First-principles data

## CeAgPb [P6_3mc]
PBEsol results
DOS within ~0.2 eV of EF: 2.477 states/eV per atom
DOS spin polarization near EF: 94.61 %
maximum spin magnetic moment on a single atom: 0.893 μB

## Ge2PtSe2Te2 [C2/m], two-dimensional structure, 2-layer slab
LDA results
ionization potential (IP): 5.4 eV

## MgZn7S7Te [P1], neutral Zn vacancy (site 6 of 7), 32-atom cell, from the pure elements
r2SCAN results
defect formation energy: 4.1 eV

## V3W3N4 [P4mm], neutral N vacancy (Vac_N) (site 1 of 4), pure-element reservoirs, 40-atom supercell
MACE-MPA-0 (machine-learned potential) results
defect formation energy: 1.5 eV

## InI2, (001)-oriented film, slab thickness of about 11 Å
r2SCAN results
ionization potential (IP): 6.2 eV

## Pt3Cu2In [Cmmm], (010)-oriented surface, slab thickness = 12.1 Å
r2SCAN+SOC results
theoretical E_gap: 0.0 eV

## TaVWSi6 [Fmm2], (100)-oriented surface, slab thickness = 9.1 Å
PET-OMAD-S (machine-learned potential) results
specific surface energy: 2.2 J m⁻²

## Y4AgZn [P4/mmm], (110)-oriented surface, slab thickness = 7.5 Å
r2SCAN results
average distance from each atom to its closest neighbor: 3.027 Å
slab thickness between the outermost nuclei: 4.872 Å
shortest nearest-neighbor distance: 2.984 Å

## Pb3Hf2SnO9 [P3m1], substitutional Au impurity at the Pb site (Au_Pb) (site 3 of 3), 1/9 substitution
r2SCAN results
net spin magnetic moment per cell: 1 μB
maximum spin magnetic moment on a single atom: 0.385 μB

## HfPo [Fm-3m], (001)-oriented surface, slab thickness = 8.9 Å
r2SCAN results
average distance from each atom to its closest neighbor: 2.883 Å
slab thickness between the outermost nuclei: 6.804 Å
shortest nearest-neighbor distance: 2.710 Å

## MgLa2Y [I-4m2], (100) surface, 12.3 Å film
r2SCAN+rVV10 results
remark: doubtful: it includes the strain energy of another functional's geometry
specific surface energy: 0.9 J m⁻²

## Pt2AuGa2 [P4/mbm]
PBEsol results
remark: without LO-TO splitting
highest optical phonon frequency at Γ: 256 cm-1

## Mg3Zr [P63/mmc], neutral Zr vacancy, 24-atom cell
HSE06 results
DOS within ~0.4 eV of EF: 0.542 states/eV per atom

## ZrTiWTe6 [P312]
rev-vdW-DF2 results
remark: doubtful: the cell and its end members may not have kept one structure
mixing energy relative to ZrTi2Te6 and ZrW2Te6 in the P-31m structure: 6.817 meV atom⁻¹

## Mg3Zn3S4Se2 [Cm], neutral Mg-on-Se antisite (next to 1 Mg and 3 Zn), 36-atom cell, from the pure elements
optB86b-vdW results
remark: doubtful: it includes the strain energy of another functional's geometry
defect formation energy: 4.0 eV

## Sc2ZrZn [P4/mmm], neutral Zn vacancy (V_Zn), simulation box of 32 atoms
r2SCAN results
average nearest-neighbor outward relaxation at the defect site: 0.003 Å
displacement d_max of the most displaced host atom: 0.072 Å

## Cu5Zn6 [Immm], (010)-oriented surface, slab thickness = 9.4 Å
r2SCAN results
workfunction: 4.3 eV

## Ga3NP2 [I-4m2], (100)-oriented surface, slab thickness = 5.5 Å
HSEsol results
absorptance of the freestanding film at 589 nm: 1.199 %
absorptance of the freestanding film at 193 nm: 14.93 %

## HfZrTi2As2 [I4mm]
HISS results
theoretical E_gap: 0.0 eV

## Hf4Ir3Cu [I4/mmm], substitutional Zr impurity at the Hf site (Zr_Hf), Zr doping level: 25%
PBEsol results
DOS within ~0.4 eV of EF: 0.622 states/eV per atom

## AlGa5N5P [P1]
PBEsol results
median of the optical transition energies: 6.271 eV
mixing energy relative to Al6N5P and Ga6N5P in the R3 structure: 5.522 meV atom⁻¹

## Co2Ni2Cu [P-3m1], (10-10)-oriented surface, slab thickness = 6.4 Å
optPBE-vdW results
remark: doubtful: it includes the strain energy of another functional's geometry
specific surface energy: 2.5 J m⁻²

## PbSn4SeTe4 [I4/mmm], (100)-oriented surface, slab thickness = 4.4 Å
PBEsol results
specific surface energy: 0.3 J m⁻²

## Sn2Se3Te [Pmn2_1]
HSE12s results
remark: doubtful: the gap is so narrow that the bands may be inverted
average electron effective mass: 0.25 m_0